First-principles data

At the r2SCAN+rVV10 level, As3W2 in #12 (nonmagnetic calculation) shows an enthalpy of formation of 0.06 eV atom⁻¹.
At the r2SCAN level, GaN2Sc in #31 shows an enthalpy of formation of -1.39 eV atom⁻¹.